With rev-vdW-DF2, we obtain for Al(dmap)Cl2 adsorbed on Al-terminated θ-CuAl2(001) (dmap: 1-dimethylamino-2-propoxide) an intramolecular Al–N bond length of the adsorbed species of 2.08 Å, an intramolecular C–N bond length of the adsorbed species of 1.49 Å and a longest aluminum-chlorine bond length in the adsorbate of 2.56 Å.

With r2SCAN ΔSCF on r2SCAN+rVV10 geometries, we obtain for a surface Al atom (bonded to 3 N, and to N of the adsorbate; level with the adsorbate-free surface's top heavy atom) beside intact adsorbed NH3 on clean (10-10)-oriented AlN surface (coverage 1.08 per nm²) (remark: its lab check passed, but had no case like this; its calibration, in a metal, may not carry over) an Al 2p3/2 binding energy (referenced to the vacuum level of the adsorbate-free surface, calibrated to one measured line) of 77.94 eV.

Calculations on [Ni(C2H3O2)(H2O)5]⁺(aq) + C2H3O2⁻(aq) ⇌ [Ni(C2H3O2)2(H2O)3](aq) + 2 H2O (ligand, in any protonation state: acetate) with ωB97M-V/SMD//B3LYP-D4 with no outer waters (remark: this method missed its lab check; the method's mean absolute error on like measurements is 8.1 log units) yield a log10 of the stability constant at 25 °C of 6.0 and a ΔG°_rxn(25 °C) of -34.1 kJ/mol.

Calculations on the reaction Hf(NMe2)4 → C8H23HfN4* + H* (by C-H scission; Hf(NMe2)4 = tetrakis(dimethylamido)hafnium) at a full inhibitor layer of pivalic acid (bound by tBuCOOH → C5H9O2* + ½ H2; 3.4 per nm²) on bare (111) face of copper (1.48 nm² cell, gas at 10 Pa) with transition-state theory on r2SCAN+rVV10 (remark: not checked against measurements; a product has no bond to the surface, and might desorb; the inhibitors move aside, over an unknown barrier; with estimated vibrations) yield a log10 of the reverse rate constant in s⁻¹ at 250 °C of 8.6.

Calculations on Sc-doped polar orthorhombic Hf0.5Zr0.5O2 (Pca2₁) with Sc on 6.25% of cation sites and charge-compensating vacancies on 1.56% of O sites ((001) film at +2% biaxial strain, one quasi-random Hf15Zr15Sc2O63 cell, uniform polarization reversal with oxygen crossing the cation planes, through Pbcm) with r2SCAN+rVV10 yield an average displacement of the anions with respect to the cations of 0.729 Å and an effective charge per anion over the polarisation reversal path of -2.08 e.

Calculations on rutile TiO2 with 1 Al for Ti and 1 Ta for Ti in 16 formula units (lowest arrangement found, stress-free, space group Fmmm, the ideal rutile cell's axes a ≤ b) with PBEsol on r2SCAN+rVV10 geometries (remark: not checked against measurements) yield a site-averaged aa component of the Al Born effective charge tensor of 3.66 e, a mean Al BEC along b of 3.66 e, a ⟨Z*_cc⟩ of Al of 3.91 e, a site-averaged aa component of the O Born effective charge tensor of -3.02 e, a mean O BEC along b of -3.02 e and a ⟨Z*_cc⟩ of O of -3.66 e.

With a mean-field microkinetic model on rev-vdW-DF2 (worse than guessing on published processes), we obtain for thermal ALD of CoSi2 on Si-terminated CoSi2(111) from Co(Me-amd)2, then SiH4 (doses: 10 Pa for 2 s then 100 Pa for 10 s, with 5 s purges, Me-amd: N,N'-dimethylacetamidinate) (remark: this model missed its lab check; growth from the precursor alone may be false; the precursor already loosens a ligand as it lands; the model has no sink for the precursor's carbon, so any that stays limits growth; self-limited growth, off the film's composition, with solid C favoured) a net areal density of Co atoms added per cycle at 100 °C of 0.72 atoms/nm² and a net areal density of Si atoms added per cycle at 100 °C of 0.72 atoms/nm².

With HSE06, we obtain for a Mg interstitial (Mg_i) in corundum-type gallium sesquioxide (with the pure elements as reservoirs) (remark: a lower state may be missing; not checked against measurements) a defect formation energy with E_F halfway between the VBM and CBM of -2.08 eV, a favoured charge state with the Fermi energy at the middle of the band gap of 2 e and a charge-state +2 formation energy (E_F at the VB maximum) of -6.72 eV.

With r2SCAN+rVV10, we obtain for Y-doped polar orthorhombic ZrO2 (Pca2₁) with Y on 6.25% of cation sites and charge-compensating vacancies on 1.56% of O sites ((001) film at -3% biaxial strain, one quasi-random Zr30Y2O63 cell, uniform polarization reversal through the tetragonal structure) (remark: this method missed its lab check; real films switch at far lower fields) an intrinsic E_c from the steepest slope of the path (forward) of 9.1 MV/cm and a backward intrinsic coercive field (maximum-slope estimate from the switching path) of 7.8 MV/cm.

Calculations on Ag in place of one Ni atom in the top plane of the Ni-terminated δ-Ni2Si(100) surface (axes b < a < c) with rev-vdW-DF2 (remark: this method missed its lab check on pure metals) yield a solute segregation energy (zero at the corresponding site 4.4 Å deep, negative where this site is more stable) of -1.30 eV.

With ωB97M-V without VV10//ωB97X-D3(BJ), we obtain for gaseous TaCl2Br3 (name: tribromodichlorotantalum) a total dipole moment of 0.18 D.

With HSE06 (relaxed in HSE06), we obtain for interstitial O in amorphous In-Zn oxide (In:Zn = 2:1) (at a site where it rests at charge 0 as a peroxide ion, with O bonded to Zn at 2.02 Å, In at 2.31 Å, and O bonded to In at 2.12 Å, Zn at 2.15 Å, Zn at 2.16 Å, Fermi level at the conduction band minimum, against ½O2) (remark: a learned potential made the glass; not checked against measurements, and a related check on crystals missed; one site in one model) a charged-state formation energy (q = 0) of 0.83 eV and a charged-state formation energy (q = -2) of -0.22 eV.